First-principles data

PBEsol+SOC gives Mn2NiGe in P4/mmm a net magnetic moment μ of 1.17 μB per atom. SevenNet-l3i5 (machine-learned potential) gives IrTaO4 in P2/c a bulk modulus K of 246 GPa. PET-OMat-S (machine-learned potential) gives Mo$_3$Cr$_4$ in C2/m (under biaxial strain of +0.75% in the (001) plane) an average volume per atom of 13.6 Å^3/atom. DFT-PBEsol predicts that Mg3N2 in P-3m1 (-3% biaxial strain in the (11-20) plane) has a conduction-band effective mass of 0.19 m_0. PBE0@PBE predicts that rutile GeO2 in P42/mnm (+1% uniaxial strain along [100]) has a calculated minimum direct energy gap of 4.157 eV. When unstrained GeO2 (rutile, P42/mnm) is measured, the band gap is 4.68 eV. DFT-PBEsol predicts that TiHf$_2$O$_5$ in Cmc2$_1$ (under 2 GPa pressure) (remark: doubtful: the cell's symmetry or starting geometry may have kept it from a lower structure) has a net magnetic moment μ of 0.25 μB per atom. DFT (r2SCAN) predicts that HfZr3O8 in I-42m has a median photon energy hν for optical transitions of 8.845 eV. DFT (r2SCAN) gives Co$_3$BaO$_4$ in Cmmm (remark: doubtful: it includes the strain energy of another functional's geometry) a ΔE$_f$ of -1.42 eV per atom. hybrid DFT (HSE06) predicts that YInS2 in R-3m has a calculated band-gap energy of 1.56 eV. DFT (LDA) gives MoNbBa$_2$O$_6$ in Fm$\bar{3}$m (under 20 GPa pressure) (remark: not the ground state) a maximum local spin moment of 0.000 Bohr magnetons. r2SCAN+rVV10 predicts that BiF3 in Cmcm has an absorption edge at α = 10 μm⁻¹ of 5.837 eV, a reflectance R at λ = 589 nm of 9.319 %, a real part of the complex refractive index at 589 nm of 1.879, an extinction coefficient κ (λ = 589 nm) of 0.000, a real part of the complex refractive index at 193 nm of 3.062 and an extinction coefficient κ (λ = 193 nm) of 0.962. In experiments on BiF3 (phase not stated), the refractive index is 1.74 (at 589 nm). HSE06+D3(BJ) predicts that Ti$_2$HfSe$_6$ in P$\bar{3}$1m (P$\bar{3}$1m configuration, 33% heteroatomic pairs) (remark: doubtful: it includes the strain energy of another functional's geometry) has a ΔE$_f$ of -1.34 eV per atom. hybrid DFT (HSE06) gives RbNaBi2Ti4O12 in Amm2 (on the lattice of KNaBi2Ti4O12) a calculated band-gap energy of 4.03 eV. DFT-PBEsol gives VBiBa$_2$N$_4$ in P4mm (under 4 GPa pressure) a calculated band-gap energy of 0.00 eV. DFT (r2SCAN) predicts that pyrochlore yttrium ruthenate (-1.5% strain applied along the [001] axis) has an average volume per atom of 11.9 Å^3/atom. DFT (r2SCAN) gives hafnium oxide (HfO$_2$) in P4$_2$/nmc (-0.8% strain applied along the [110] axis) a conduction-band effective mass of 0.92 m_0.